Computed values

Formula; Case; Method; Remark; Ce contribution to the conduction band minimum [%]; Conduction band edge spin splitting (minority minus majority) [eV]
MgZnO2, Pmc2₁ phase, with 6.25% of Zn replaced by Ce (1.3 × 10^21 cm^-3); chemically ordered alloy, periodic neutral impurities, r2SCAN lattice of the undoped host, spin-orbit coupling neglected; r²SCAN; "not checked against measurements; dopant states pin the Fermi level, so the carrier count is an estimate"; 3.5; 0.017